alpha-Al2O3 (R-3c), Fe on the Al site, charge -1, spin 2, about C1 symmetry, nucleus: Al with 6 O at 1.82 to 1.99 Å, 3.16 Å from the atom with the most spin by r2SCAN on HSE06 geometries (remark: the isotropic part lacks core polarization) → ²⁷Al isotropic hyperfine coupling constant 1.75 MHz, axial hyperfine coupling constant b of ²⁷Al with A∥ = a + 2b 0.65 MHz
AlN, N vacancy, charge +2, spin 1/2, about C3v symmetry, nucleus: Al with 4 N at 1.88 to 1.89 Å, 3.14 Å from the atom with the most spin by r2SCAN on HSE06 geometries (remark: the isotropic part lacks core polarization) → ²⁷Al isotropic hyperfine coupling constant 10.2 MHz, axial hyperfine coupling constant b of ²⁷Al with A∥ = a + 2b 0.31 MHz